According to PBEsol + Kubo-Greenwood, randomly distributed Pd_Mo substitutional defects in molybdenum in Im-3m, No. 229 (c = 3.0/100 per lattice site, no phonons, direction-averaged) has a residual resistivity ρ<sub>0</sub> of 20.8 micro-ohm cm and a residual electrical resistivity normalized by defect concentration of 6.9 μΩ cm per % of sites.

At the r2SCAN + Kubo-Greenwood on PBEsol geometries level, randomly distributed Cu_W substitutional defects in tungsten in Im-3m, No. 229 (c = 3.0/100 per lattice site, no phonons, direction-averaged) (remark: spin-orbit coupling, which is left out, would probably raise it) shows a residual resistivity ρ<sub>0</sub> of 23.5 micro-ohm cm and a residual electrical resistivity normalized by defect concentration of 7.8 μΩ cm per % of sites.

At the r2SCAN + Kubo-Greenwood on PBEsol geometries level, randomly distributed W_Al substitutional defects in nickel monoaluminide in Pm-3m, No. 221 (11.8 defects per 100 lattice sites, i.e. 24% of the Al sublattice, static lattice, directionally averaged) shows a residual resistivity ρ<sub>0</sub> of 126 micro-ohm cm and a residual electrical resistivity normalized by defect concentration of 11 μΩ cm per % of sites.

At the LDA + Kubo-Greenwood on PBEsol geometries level, randomly distributed Ti_Si substitutional defects in titanium monosilicide in Pnma, No. 62 (Mott two-current model, 3.1 in every 100 lattice sites, equivalent to 6% of Si sites, spins initialized ferromagnetically, lattice vibrations neglected, direction-averaged) (remark: spin mixing could raise it; may be somewhat high, as the method gives the perfect crystal a resistivity too; the host has few or slow carriers, so it may be off severalfold; relaxed without spin) shows a residual resistivity ρ<sub>0</sub> of 157 micro-ohm cm and a residual electrical resistivity normalized by defect concentration of 50 μΩ cm per % of sites.

At the PBEsol + Kubo-Greenwood level, randomly distributed W_Al substitutional defects in scandium trialuminide in Pm-3m, No. 221 (5.8 defects per 100 lattice sites, i.e. 8% of the Al sublattice, static lattice, directionally averaged) shows a residual resistivity ρ<sub>0</sub> of 124 micro-ohm cm and a residual electrical resistivity normalized by defect concentration of 21 μΩ cm per % of sites.

According to r2SCAN + Kubo-Greenwood on PBEsol geometries, O atoms dispersed at random in the lattice interstices of titanium disilicide in Cmcm, No. 63 (3.0 per 100 lattice sites, begun on the site that a later DFT search found, atoms at rest, averaged over directions) (remark: not checked against measurements; the extrapolation to zero broadening is over 20% unsure) has a residual resistivity ρ<sub>0</sub> of 73.0 micro-ohm cm and a residual electrical resistivity normalized by defect concentration of 24 μΩ cm per % of sites.

According to LDA + Kubo-Greenwood on PBEsol geometries, randomly placed Ir atoms on Rh sites in Rh in Fm-3m (5.8 per 100 lattice sites, atoms at rest, averaged over directions) (remark: the extrapolation to zero broadening is over 20% unsure; may be somewhat high, as the method gives the perfect crystal a resistivity too; spin-orbit coupling, which is left out, would probably raise it) has a residual resistivity ρ<sub>0</sub> of 1.2 micro-ohm cm and a residual electrical resistivity normalized by defect concentration of 0.21 μΩ cm per % of sites.

According to PBEsol + Kubo-Greenwood, randomly placed F atoms on Si sites in NiSi2 in Fm-3m (12.1 per 100 lattice sites, or 18% of the Si sites, atoms at rest, averaged over directions) (remark: the lattice partly rebuilt itself on relaxing; not fully relaxed) has a residual resistivity ρ<sub>0</sub> of 192 micro-ohm cm and a residual electrical resistivity normalized by defect concentration of 16 μΩ cm per % of sites.